Computed values

MoReTe₄ (space group C2/m, no. 12) / PBEsol / density of states within about 0.4 eV of the Fermi level: 0.392 states/eV per atom
MnRu (space group Amm2, no. 38), with the lattice vectors of MnNi / vdW-DF-C09 / density of states within about 0.4 eV of the Fermi level: 0.917 states/eV per atom
MnCoPtPd (space group Pmm2), -1.5% uniaxial strain along [100], other dimensions held / PBE / density of states within about 0.4 eV of the Fermi level: 1.033 states/eV per atom / largest spin moment on one atom: 3.573 μB / energy relative to the unstrained cell: 3.379 meV/atom / uniaxial stress, positive in tension: -4.969 GPa
ordered ZrSe₁.₂Te₀.₈ (space group P3m1, no. 156) / rev-vdW-DF2 / density of states within about 0.4 eV of the Fermi level: 0.255 states/eV per atom
Ca3Cu2O4Cl2 (space group I4/mmm) / PBE / density of states within about 0.4 eV of the Fermi level: 0.147 states/eV per atom
FeCoO2 (space group P3m1), +0.75% uniaxial strain along [0001] / PBEsol / density of states within about 0.4 eV of the Fermi level: 0.981 states/eV per atom / spin polarisation near the Fermi level: -79.95 % / largest spin moment on one atom: 3.493 μB / energy relative to the unstrained cell: 0.124 meV/atom
MoO₉Re₂ (space group I4/mmm, no. 139), I4/mmm-type order, 67% pairs of dissimilar atoms / PBE / density of states within about 0.4 eV of the Fermi level: 0.191 states/eV per atom / energy relative to the P4/mmm order: -8.062 meV/atom
ordered LaNi₄Al₀.₅Ga₀.₅ (space group P-6m2, no. 187) / PBEsol (remark: doubtful: the average over energy may be far from the value at the Fermi level itself, and can even change the other way) / density of states within about 0.4 eV of the Fermi level: 0.672 states/eV per atom
CoNi4Si10 (space group C2/m), +0.5% biaxial strain in the (001) plane / PBE / density of states within about 0.4 eV of the Fermi level: 0.233 states/eV per atom / energy relative to the unstrained cell: 0.409 meV/atom / mean in-plane stress, positive in tension: 1.022 GPa
In (space group Im-3m), at 1 GPa / r2SCAN / density of states within about 0.4 eV of the Fermi level: 0.437 states/eV per atom / enthalpy relative to the Pm-3m structure: -23.97 meV/atom
Co₃Fe₂MnNi₆ (space group Pmm2, no. 25) / PBEsol / density of states within about 0.4 eV of the Fermi level: 0.945 states/eV per atom / spin polarisation near the Fermi level: -22.46 % / largest spin moment on one atom: 2.813 μB
Co₆Ge₆Mg (space group P6/mmm, no. 191), under biaxial strain of +3% in the (0001) plane / r2SCAN / density of states within about 0.4 eV of the Fermi level: 0.441 states/eV per atom / energy relative to the unstrained cell: 24.57 meV/atom / mean in-plane stress, positive in tension: 9.536 GPa
ReMoO6 (space group Cmmm), +1.5% biaxial strain in the (100) plane, other dimensions held / PBE (remark: doubtful) / density of states within about 0.4 eV of the Fermi level: 0.228 states/eV per atom / energy relative to the unstrained cell: 9.599 meV/atom
C₂SiW (space group Pm, no. 6), uniaxially strained by +1% along [010] / r2SCAN / density of states within about 0.4 eV of the Fermi level: 0.316 states/eV per atom / energy relative to the unstrained cell: 1.112 meV/atom / uniaxial stress, positive in tension: 3.244 GPa
CuNiSe₂ (space group P3m1, no. 156) / PBEsol / density of states within about 0.4 eV of the Fermi level: 0.535 states/eV per atom
Ge₃NiRu₅Si₃ (space group Imm2, no. 44), uniaxially strained by +1.6% along [010] / rSCAN / density of states within about 0.4 eV of the Fermi level: 0.399 states/eV per atom
N₃Sc₂Y (space group C2/m, no. 12), uniaxially strained by +0.75% along [010] / PBE / density of states within about 0.4 eV of the Fermi level: 0.038 states/eV per atom
ordered HfS₁.₂₅Te₀.₇₅ (space group Pm, no. 6) / LDA / density of states within about 0.4 eV of the Fermi level: 0.163 states/eV per atom
Al₈Fe₄Gd (space group I4/mmm, no. 139), (001) plane strained biaxially by -2.4%, remaining dimensions unchanged / PBEsol / density of states within about 0.4 eV of the Fermi level: 0.585 states/eV per atom / spin polarisation near the Fermi level: -21.31 % / largest spin moment on one atom: 6.896 μB / energy relative to the unstrained cell: 17.95 meV/atom / mean in-plane stress, positive in tension: -8.858 GPa
Hf8C3N3 (space group C2/m), C2/m order with 67% unlike pairs / r2SCAN / density of states within about 0.4 eV of the Fermi level: 0.431 states/eV per atom / energy relative to the C2/m order with 33% unlike pairs: -13.07 meV/atom
O₈Ru₃W (space group Pmmm, no. 47), (001) plane strained biaxially by +1%, remaining dimensions unchanged / PBEsol / density of states within about 0.4 eV of the Fermi level: 0.755 states/eV per atom / energy relative to the unstrained cell: 4.250 meV/atom / mean in-plane stress, positive in tension: 6.894 GPa
SnTe₄V (space group P2/m, no. 10) / rVV10 / density of states within about 0.4 eV of the Fermi level: 0.740 states/eV per atom / largest spin moment on one atom: 1.208 μB
ZrFe6Si6 (space group P6/mmm) / PBEsol (remark: not the ground state) / density of states within about 0.4 eV of the Fermi level: 0.868 states/eV per atom / spin polarisation near the Fermi level: -41.37 % / largest spin moment on one atom: 1.255 μB
Fe₃N₄ (space group Fd-3m, no. 227), with the lattice vectors of Fe₃O₄ / PBEsol / density of states within about 0.4 eV of the Fermi level: 0.693 states/eV per atom / spin polarisation near the Fermi level: -16.93 % / largest spin moment on one atom: 2.498 μB